First-principles data

Sc6Se5S (P-62m) by r2SCAN meta-GGA -> formation energy -1.87 eV/atom